First-principles data

Calculations on Cs2RbMn2F7 (No. 139) with r2SCAN+U yield a first-neighbor distance r(Mn–F) of 2.10 Å, a first-neighbor distance r(Rb–F) of 2.99 Å and a first-neighbor distance r(Cs–F) of 3.04 Å.

With r2SCAN+rVV10, we obtain for K4Sn3Se8 (Ccce) a first-neighbor distance r(Sn–Se) of 2.49 Å and a first-neighbor distance r(K–Se) of 3.30 Å.

With DFT-r2SCAN, we obtain for YCu2F6 (No. 12) a first-neighbor distance r(Cu–F) of 1.96 Å and a first-neighbor distance r(Y–F) of 2.20 Å.

Calculations on Ca3Ag7Ge4 (No. 44) with DFT-r2SCAN yield a smallest germanium–germanium separation d_min of 2.58 Å, a first-neighbor distance r(Ag–Ge) of 2.61 Å, a smallest silver–silver separation d_min of 2.75 Å, a first-neighbor distance r(Ca–Ag) of 3.11 Å and a first-neighbor distance r(Ca–Ge) of 3.14 Å.

With r2SCAN+U, we obtain for Cs3Li2UBr9 (No. 164) a first-neighbor distance r(Li–Br) of 2.48 Å, a first-neighbor distance r(U–Br) of 2.78 Å and a first-neighbor distance r(Cs–Br) of 3.76 Å.

With DFT-r2SCAN, we obtain for Yb2MgIrO6 (No. 148) a first-neighbor distance r(Ir–O) of 1.98 Å, a first-neighbor distance r(Mg–O) of 2.06 Å and a first-neighbor distance r(Yb–O) of 2.21 Å.

Calculations on CuAg4 (No. 139) with DFT-r2SCAN yield a first-neighbor distance r(Cu–Ag) of 2.69 Å and a smallest silver–silver separation d_min of 2.86 Å.

Calculations on SrAuP (No. 187) with DFT-r2SCAN yield a first-neighbor distance r(Au–P) of 2.50 Å, a first-neighbor distance r(Sr–P) of 3.27 Å and a first-neighbor distance r(Sr–Au) of 3.28 Å.

Calculations on Tl3La2US6 (No. 12) with r2SCAN+rVV10 yield a first-neighbor distance r(U–S) of 2.81 Å, a first-neighbor distance r(La–S) of 2.89 Å and a first-neighbor distance r(Tl–S) of 3.23 Å.

Calculations on Y3NiIn3Si2 (No. 189) with DFT-r2SCAN yield a first-neighbor distance r(Ni–In) of 2.74 Å, a first-neighbor distance r(In–Si) of 2.78 Å and a first-neighbor distance r(Y–Ni) of 2.91 Å.

Calculations on NaLiY2S4 (No. 74) with DFT-r2SCAN yield a first-neighbor distance r(Y–S) of 2.73 Å, a first-neighbor distance r(Li–S) of 2.82 Å and a first-neighbor distance r(Na–S) of 2.84 Å.

With r2SCAN+rVV10, we obtain for C26H48Cl2P2Pd (No. 1) a first-neighbor distance r(C–H) of 1.09 Å, a first-neighbor distance r(C–P) of 1.83 Å, a first-neighbor distance r(Pd–P) of 2.23 Å and a first-neighbor distance r(Pd–Cl) of 2.39 Å.

With DFT-r2SCAN, we obtain for Y2MgPt4Si3 (P-4m2) a first-neighbor distance r(Pt–Si) of 2.33 Å, a first-neighbor distance r(Mg–Pt) of 2.54 Å and a first-neighbor distance r(Y–Pt) of 3.15 Å.

With DFT-r2SCAN, we obtain for BaLaZn10 (No. 47) a smallest zinc–zinc separation d_min of 2.63 Å, a first-neighbor distance r(La–Zn) of 3.16 Å and a first-neighbor distance r(Ba–Zn) of 3.22 Å.

With DFT-r2SCAN, we obtain for LiBi3O4I2 (Amm2) a first-neighbor distance r(Li–O) of 2.10 Å, a first-neighbor distance r(Bi–O) of 2.25 Å and a first-neighbor distance r(Bi–I) of 3.51 Å.

With DFT-r2SCAN, we obtain for La3Ni13B2 (No. 191) a first-neighbor distance r(Ni–B) of 2.04 Å, a smallest nickel–nickel separation d_min of 2.44 Å and a first-neighbor distance r(La–Ni) of 2.90 Å.